Simulation summary

1. Sc$_2$AsSe in R$\bar{3}$m, No. 166: HISS computed energy gap 0.00 eV
2. Zn2InSb2 in P-3m1, (11-20) surface, 4.3 Å film: DFT (PBEsol) (remark: doubtful) vacuum work function 4.61 eV
3. MnCO₃ (manganous carbonate) in No. 13, Sn-for-C substitution (SnC), sublattice concentration 1/6: hybrid DFT (HSE06) (remark: not the ground state) computed largest spacing between adjacent energy levels near the Fermi level 3.342 eV, computed HOMO-LUMO energy gap ΔE$_{HL}$ 3.342 eV, total spin magnetic moment of the cell 30 μ_B, maximum spin magnetic moment on a single atom 4.427 μ_B
4. NbS in P3m1, No. 156, Si$_\text{Nb}$, 1 in every 18 substituted: DFT (r2SCAN) a-axis length 3.311 Å, unit cell dimension c 3.320 Å, avg. dopant–NN distance (6 neighbors) 2.582 Å, lattice volume change on a per-atom basis 0.796 %